Simulation summary

monoclinic C₂H₄N₄ in #14 (at a pressure of 1 GPa) was studied in evGW0@PBEsol, where its theoretical band gap Eg equals 8.00 eV.
Within ωB97X, CaSc2O4 in Pnma (at 20 GPa) is found to have a theoretical band gap Eg of 10.46 eV.
Within PBEsol0, monoclinic AlGaSe₂ in #8 is found to have a theoretical band gap Eg of 2.76 eV.
Within MS-PBEl, rhombohedral Cd₇HgS₇Se in #160 (uniaxial [0001] strain of +2%) is found to have a theoretical band gap Eg of 0.44 eV.